Computed values

[DFT-r2SCAN] N on O's site with added F near the interface of amorphous SiO2 on amorphous InGaZnO4, 1.3 Å into the amorphous InGaZnO4 from interface 1 (remark: one site in one model; includes a wider rearrangement of the stack; a lower state of another sort isn't counted; an unsure charge correction; its depth differs with its charge; not checked against measurements): energy change on passivation, atoms exchanged with F2 molecules, Fermi level at midgap of amorphous InGaZnO4 (negative if exothermic) = -3.88 eV, reaction energy for passivating the defect with HF and liberating 1/2 H2, Fermi level at the middle of the amorphous InGaZnO4 band gap (exothermic negative) = -1.06 eV
[HISS] a regular Si-Si bond with added F near the interface of Si4O5N2 on Si(001), 0.1 Å into the amorphous Si4O5N2 from interface 2 (remark: one site in one model; a lower state of another sort isn't counted; its depth differs with its charge; not checked against measurements): energy of the passivation reaction with respect to free F2 molecules, for a Fermi level at the center of the Si bandgap (negative values exothermic) = -3.08 eV, passivation energy with HF, releasing 1/2 H2 (negative if exothermic, Fermi level at Si midgap) = -0.04 eV
[DFT-r2SCAN] •N≡Si2Ga dangling bond with an added F, near the interface of Si3N4 on polar-face Al0.25Ga0.75N, 1.4 Å into the amorphous Si3N4 from interface 1, the metal face, (0001), of Al0.25Ga0.75N against Si3N4 (remark: one site in one model; the site was built around H, so may be tight; a lower structure may be missing; the passivant doesn't stay bonded at the defect; the defect moves or rebonds away from this site; not checked against measurements): passivation energy referenced to molecular F2 (negative = exothermic, EF at mid-gap of Al0.25Ga0.75N) = -1.34 eV, reaction energy of passivation by HF with 1/2 H2 released (negative if exothermic), EF at mid-gap of Al0.25Ga0.75N = 1.48 eV